Simulation summary

Formula & Space group & Functional & Result \\
\hline
W$_2$CoNi & I4/mmm & r²SCAN & average DOS within approximately ±0.4 eV of the Fermi level 0.631 states/eV per atom; spin polarisation of the electronic states near the Fermi level 25.50 %; maximum local spin moment 1.277 μB \\
BeAl$_2$Te$_4$ & I$\bar{4}$ & BEEF-vdW & volume 30 Å^3/atom \\